Computed values

## KAgAlF6 [#5]
r²SCAN results
volume: 15.7 Å³/atom

## LaV2Fe9 [#166]
r²SCAN results
electrons per atom (filled shells, La 5d): 2.8
band centre from the Fermi level (filled shells, La 5d): -2.73 eV
electrons per atom (filled shells, La 4f): 0.3
band centre from the Fermi level (filled shells, La 4f): -1.71 eV
electrons per atom (filled shells, V 3d): 3.8
band centre from the Fermi level (filled shells, V 3d): -1.93 eV

## La2O2Se [P63/mmc]
r²SCAN results
r2SCAN gap without the coupling: 2.59 eV

## Sc2NiGe2 [#12]
r²SCAN results
site moments (Ni): 0.06 μB